[r2SCAN] Ti2IrAl5 (space group C2/m): ρ_calc = 5.738 g cm⁻³, mean nearest-neighbor separation = 2.749 Å, a = 9.633 Å, unit-cell edge length b = 5.628 Å, c = 5.498 Å, interaxial angle β in the conventional cell = 124.8 degrees
[r2SCAN] SnCrSrBaO₆ (space group F4̄3m), +1.5% (001) biaxial strain: ρ_calc = 6.308 g cm⁻³, mean nearest-neighbor separation = 2.129 Å, distance from tin to the closest atom in its first coordination shell = 2.050 Å, maximum first-shell Sn–neighbour separation r_max = 2.074 Å, out-of-plane strain normal to (001) = -1.236 %
[HSE06] sodium lithium titanium chloride Na₂LiTiCl₆ (space group P3̄m1): ρ_calc = 1.941 g cm⁻³, mean nearest-neighbor separation = 2.505 Å, a = 7.071 Å, c = 6.194 Å, ⟨d⟩ from the Na site to its 9 NNs = 3.387 Å
[PBEsol] Fe3Si2 (space group R-3m): ρ_calc = 6.145 g cm⁻³, mean nearest-neighbor separation = 2.370 Å, a = 4.834 Å, c = 17.92 Å, ⟨d⟩ from the Si site to its 9 NNs = 2.467 Å
[PBEsol] silver gold selenide Ag₃AuSe₆ (space group P1̄): ρ_calc = 7.561 g cm⁻³, mean nearest-neighbor separation = 2.491 Å, a = 3.982 Å, unit-cell edge length b = 6.946 Å, c = 8.226 Å, first-shell ⟨d⟩ at the Se site = 2.558 Å
[r²SCAN+rVV10] GeBi2Te4 (space group R3m), R3m order with 20% unlike pairs: ρ_calc = 7.261 g cm⁻³, mean nearest-neighbor separation = 3.019 Å; vs observed: GeBi2Te4 (trigonal, R-3m): density = 7.512 g/cm³ (calculated from X-ray cell)
[r2SCAN] Mo2N (space group P42/mnm): ρ_calc = 9.220 g cm⁻³, mean nearest-neighbor separation = 2.016 Å, a = 5.050 Å, c = 2.908 Å, ⟨d⟩ from the Mo site to its 3 NNs = 2.091 Å; vs observed: Mo2N (cubic, Fm-3m): density = 9.46 g/cm³ (298 K)
[PBEsol] YbHg2P2 (space group P-3m1): ρ_calc = 9.922 g cm⁻³, a = 4.271 Å, ⟨d⟩ from the Hg site to its 4 NNs = 2.662 Å
[PBEsol] Zr8Mo (space group I4/mmm): ρ_calc = 7.205 g cm⁻³, mean nearest-neighbor separation = 2.929 Å, a = 10.68 Å, c = 3.337 Å, first-shell ⟨d⟩ at the Zr site = 3.153 Å
[r2SCAN] cadmium manganese telluride Cd₆MnTe₇ (space group R3m): ρ_calc = 5.520 g cm⁻³, mean nearest-neighbor separation = 2.820 Å, a = 4.625 Å, c = 79.06 Å, ⟨d⟩ from the Mn site to its 4 NNs = 2.774 Å
[r2SCAN] Ba4Hf3TiO11 (space group P4mm): ρ_calc = 7.647 g cm⁻³, mean nearest-neighbor separation = 2.220 Å, a = 5.833 Å, c = 8.351 Å, first-shell ⟨d⟩ at the Ba site = 2.904 Å
[PBEsol] Lu3In3Se2S4 (space group P1): ρ_calc = 6.510 g cm⁻³, mean nearest-neighbor separation = 2.761 Å, a = 6.676 Å, unit-cell edge length b = 6.680 Å, c = 7.937 Å, ⟨d⟩ from the Lu site to its 6 NNs = 2.702 Å
[HSE06] SbSc₃S₄Te₂ (space group Cm): ρ_calc = 3.147 g cm⁻³, mean nearest-neighbor separation = 2.520 Å, a = 13.01 Å, unit-cell edge length b = 7.579 Å, c = 8.422 Å, interaxial angle β in the conventional cell = 125.6 degrees
[PBEsol] Tm₂O₂Te (space group P3̄m1): ρ_calc = 9.036 g cm⁻³, mean nearest-neighbor separation = 2.413 Å, a = 3.738 Å, c = 7.555 Å, ⟨d⟩ from the Te site to its 6 NNs = 3.237 Å
[PBEsol] barium digermanide (BaGe₂) (space group I4/mmm): ρ_calc = 6.225 g cm⁻³, mean nearest-neighbor separation = 2.964 Å, a = 3.607 Å, c = 11.59 Å, minimum nearest-neighbour distance for Ba = 3.403 Å; vs observed: BaGe2 (orthorhombic BaSi2 type, Pnma): density = 5.14 g/cm³
[r2SCAN] HfTiZr2O2 (space group P1): ρ_calc = 8.174 g cm⁻³, mean nearest-neighbor separation = 2.237 Å, a = 6.012 Å, unit-cell edge length b = 6.013 Å, c = 6.367 Å
[HSE06] CsHBr₂ (space group I4/mcm): ρ_calc = 3.382 g cm⁻³, mean nearest-neighbor separation = 2.221 Å, a = 7.821 Å, c = 9.431 Å, ⟨d⟩ from the Cs site to its 8 NNs = 3.787 Å
[r2SCAN] body-centered cubic lead, +0.5% strain applied along the [001] axis: ρ_calc = 11.11 g cm⁻³, mean nearest-neighbor separation = 3.426 Å, distance from lead to the closest atom in its first coordination shell = 3.426 Å, maximum first-shell Pb–neighbour separation r_max = 3.426 Å, ⟨ε_⊥⟩ = -0.328 %; vs observed: unstrained Pb (fc cubic, Fm-3m): density = 11.3 g/cm³ (293 K)
[HSE06] francium potassium gallium chloride Fr₂KGaCl₆ (space group Fm3̄m): ρ_calc = 3.988 g cm⁻³, mean nearest-neighbor separation = 2.742 Å, a = 10.85 Å, ⟨d⟩ from the Ga site to its 6 NNs = 2.381 Å
[PBEsol] VFeAs₂O₈F₂ (space group P1̄): ρ_calc = 3.988 g cm⁻³, mean nearest-neighbor separation = 1.757 Å, a = 5.155 Å, unit-cell edge length b = 5.307 Å, c = 7.375 Å, ⟨d⟩ from the As site to its 4 NNs = 1.720 Å
[PBEsol] Tl2In2SbTe3 (space group Imm2): ρ_calc = 7.993 g cm⁻³, mean nearest-neighbor separation = 3.003 Å, a = 6.162 Å, unit-cell edge length b = 6.257 Å, c = 12.32 Å, ⟨d⟩ from the Tl site to its 6 NNs = 3.131 Å
[HSE06] Cd₂OSe (space group I4̄2d), 8 GPa: ρ_calc = 6.658 g cm⁻³, mean nearest-neighbor separation = 2.263 Å, distance from oxygen to the closest atom in its first coordination shell = 2.157 Å, maximum first-shell O–neighbour separation r_max = 2.157 Å, relative volume variation = -8.532 %
[r2SCAN] sodium palladium nickel hydride Na₂PdNiH₆ (space group P3̄m1): ρ_calc = 3.406 g cm⁻³, mean nearest-neighbor separation = 1.797 Å, a = 4.973 Å, c = 4.942 Å, ⟨d⟩ from the Na site to its 18 NNs = 2.872 Å
[HSE06] strontium silver telluride SrAg₂Te₂ (space group C2/c): ρ_calc = 5.844 g cm⁻³, mean nearest-neighbor separation = 2.866 Å, a = 5.090 Å, unit-cell edge length b = 17.86 Å, c = 6.995 Å, interaxial angle β in the conventional cell = 93.58 degrees